Simulation summary

La2Ni4Zn3Ge3 (P6/mmm, no. 191), +2.4% biaxial (0001) strain at constant perpendicular cell length | SevenNet-0 (machine-learned potential) | energy relative to the unstrained cell 15.04 meV/atom | mean in-plane stress, positive in tension 5.523 GPa
SrAl2ZrO6 (Imm2, no. 44), biaxially strained by +1.6% in the (001) plane | HSE06@PBE | calculated smallest direct gap 5.499 eV
Hf2N2S (Immm) | GGA-PBEsol (remark: without LO-TO splitting) | top optical phonon 678 cm-1
Ta3Nb3AsP5 (Cm), -1.2% uniaxial strain along [001] | GGA-PBEsol | energy relative to the unstrained cell 1.838 meV/atom | uniaxial stress, positive in tension -2.954 GPa
Mg2GeSnO6 (Cc, no. 9) | r²SCAN | volume 12.7 Å³/atom
Ca2Ga2O5 (Ima2, no. 46), at the lattice parameters of Ca2In2O5 | HSE06+D3(BJ)-ATM | calculated band gap 2.72 eV
TiTaRuCo (Pmmm, no. 47) | GGA-PBEsol | density 11.35 g/cm³ | mean distance to the nearest neighbour 2.630 Å | lattice constant a 3.039 Å | lattice constant b 4.293 Å | lattice constant c 4.362 Å | mean distance from the Co site to its 14 nearest neighbours 2.819 Å
Li2Mg2CO (R3m, no. 160) | MACE-MPA-0+D3(BJ) (machine-learned potential) | lowest optical phonon at the zone centre (negative if imaginary) 236.4 cm⁻¹
SiO2 (P6222) | GGA-PBEsol (remark: doubtful) | hole mass (harmonic mean over directions) 2.768 m_e
TaCr5N6 (Cm, no. 8), ferromagnetic order | LDA | calculated band gap 0.00 eV
CuBi2LaSe5 (P3m1, no. 156) | PET-OMAD-S (machine-learned potential) (remark: doubtful: it includes the strain energy of another functional's geometry) | energy of formation -0.66 eV/atom
Ba2ZrTiO6 (P4/mmm, no. 123), at 8 GPa | GGA-PBE | lattice constant a 5.727 Å | lattice constant c 4.084 Å | density 6.317 g/cm³ | mean distance to the nearest neighbour 2.166 Å